CoSnF₆ in I4/m, magnetic moments reversed on every other (001) plane
functional: r2SCAN
highest spin moment of any atom: 2.683 μ_B

Ti₅Ga₂N₃ in R-3m
functional: mBEEF
density of states within about 0.2 eV of the Fermi energy: 0.505 states/eV per atom

Zn3Hg2S4Te in Imm2, -0.8% biaxial strain in the (001) plane
functional: Stillinger-Weber (force field)
energy relative to the unstrained structure: 0.943 meV atom⁻¹
average in-plane stress (tensile positive): -0.796 GPa

Cu₇Si₂ in P-3m1
functional: BEEF-vdW
formation enthalpy: 0.00 eV atom⁻¹